Task: estimate the r²SCAN+rVV10 result for a Si atom (bonded to 2 H and 2 N, and to O of the surface) of intact adsorbed SiH2(NHtBu)2 on a-InGaZnO4 with OH coverage of 6.9 nm⁻² (coverage 0.43 per nm²) (remark: one small patch, and a learned potential made the glass; the surface is metastable, as it has a lower form; a bond of the surface opens).
Answer: shortest Si–H bond length 1.54 angstrom, maximum bond distance r_max(Si–H) 1.55 angstrom, shortest Si–N bond length 1.72 angstrom, maximum bond distance r_max(Si–N) 1.95 angstrom, distance from adsorbate Si to the bonded surface O atom 1.71 angstrom and height relative to the topmost heavy atom of the surface before adsorption 1.1 angstrom